## BaBi2O6 (P-31m)
an optimally tuned hybrid (PBE-based, with a spin-orbit correction) results
calculated optimally tuned hybrid-functional separation between the lowest direct gap and the fundamental gap: 0.02 eV

## MgSb$_{2}$O$_{6}$ (P4$_{2}$/mnm)
an optimally tuned hybrid (PBE-based, with a spin-orbit correction) results
calculated optimally tuned hybrid-functional separation between the lowest direct gap and the fundamental gap: 0.00 eV

## spinel MgSc$_{2}$S$_{4}$
an optimally tuned hybrid (PBE-based) results
calculated optimally tuned hybrid-functional separation between the lowest direct gap and the fundamental gap: 0.00 eV
tuned short-range Hartree–Fock exchange fraction: 33.0 %
spread of the WF selected for tuning: 2.14 Å²

## Mg$_{2}$CdSe$_{3}$ (Cc)
an optimally tuned hybrid (PBE-based, with a spin-orbit correction) results
calculated optimally tuned hybrid-functional separation between the lowest direct gap and the fundamental gap: 0.00 eV

## Tl$_{2}$Cu$_{2}$Zr$_{3}$Se$_{8}$ (C2/m)
an optimally tuned hybrid (PBE-based, with a spin-orbit correction) results
calculated optimally tuned hybrid-functional separation between the lowest direct gap and the fundamental gap: 0.11 eV

## AlN
an optimally tuned hybrid (PBE-based) results
calculated optimally tuned hybrid-functional separation between the lowest direct gap and the fundamental gap: 0.00 eV
tuned short-range Hartree–Fock exchange fraction: 30.0 %
spread of the WF selected for tuning: 1.29 Å²

## hexagonal Al$_{4}$SiC$_{4}$
an optimally tuned hybrid (PBE-based) results
calculated optimally tuned hybrid-functional separation between the lowest direct gap and the fundamental gap: 0.73 eV
tuned short-range Hartree–Fock exchange fraction: 26.1 %
spread of the WF selected for tuning: 2.00 Å²

## Ba$_{2}$NCl (R$\bar{3}$m)
an optimally tuned hybrid (PBE-based, with a spin-orbit correction) results
calculated optimally tuned hybrid-functional separation between the lowest direct gap and the fundamental gap: 0.00 eV

## rhombohedral ScInF₆ (No. 148)
an optimally tuned hybrid (PBE-based, with a spin-orbit correction) results
calculated optimally tuned hybrid-functional separation between the lowest direct gap and the fundamental gap: 0.00 eV

## BiBO$_{3}$ (P2$_{1}$/c)
an optimally tuned hybrid (PBE-based, with a spin-orbit correction) results
calculated optimally tuned hybrid-functional separation between the lowest direct gap and the fundamental gap: 0.09 eV

## TmAuW$_{2}$O$_{8}$ (P2/c)
an optimally tuned hybrid (PBE-based) results
remark: 4f levels left out
calculated optimally tuned hybrid-functional separation between the lowest direct gap and the fundamental gap: 0.26 eV
tuned short-range Hartree–Fock exchange fraction: 35.0 %
spread of the WF selected for tuning: 1.26 Å²

## Na$_{4}$WO$_{5}$ (P$\bar{1}$)
an optimally tuned hybrid (PBE-based, with a spin-orbit correction) results
calculated optimally tuned hybrid-functional separation between the lowest direct gap and the fundamental gap: 0.02 eV

## Zn$_{3}$(AsO$_{4}$)$_{2}$ (P2$_{1}$/c)
an optimally tuned hybrid (PBE-based, with a spin-orbit correction) results
calculated optimally tuned hybrid-functional separation between the lowest direct gap and the fundamental gap: 0.16 eV

## CaAl$_{2}$O$_{4}$ (P2$_{1}$)
an optimally tuned hybrid (PBE-based) results
calculated optimally tuned hybrid-functional separation between the lowest direct gap and the fundamental gap: 0.11 eV
tuned short-range Hartree–Fock exchange fraction: 35.9 %
spread of the WF selected for tuning: 0.93 Å²

## Cu$_{2}$FeSn$_{3}$S$_{8}$ (R$\bar{3}$m)
an optimally tuned hybrid (PBE-based, with a spin-orbit correction) results
calculated optimally tuned hybrid-functional separation between the lowest direct gap and the fundamental gap: 0.09 eV

## AgCuGa$_{2}$Se$_{4}$ (I$\bar{4}$)
an optimally tuned hybrid (PBE-based, with a spin-orbit correction) results
calculated optimally tuned hybrid-functional separation between the lowest direct gap and the fundamental gap: 0.00 eV